r2SCANh gives LuTa7O19 in P-6c2 a calculated bandgap energy of 4.66 eV.
DFT (r2SCAN) gives rhombohedral Lu$_5$Se$_4$ in R$\bar{3}$m a formation energy of -1.55 eV/atom.
r2SCANh gives orthorhombic Ti$_3$GeO$_8$ in Cmmm (remark: without LO-TO splitting) a highest phonon wavenumber at q = 0 (without LO–TO splitting) of 836 cm⁻¹.
hybrid DFT (HSE06) predicts that trigonal Li$_2$Zn$_2$W$_2$O$_9$ in P$\bar{3}$c1 has a calculated bandgap energy of 4.30 eV.